Crystal, System, Method, Shortest Sc-Cu distance from the solute [Å], Bader charge on the Sc solute atom [e], Site volume of the Sc solute from Voronoi tessellation [Å^3]
Sc-doped Cu Σ5 (210)[001] symmetric tilt grain boundary (fcc), "site of lowest segregation energy, one solute atom per 0.86 nm²", r2SCAN meta-GGA, 2.57, 1.60, 14.7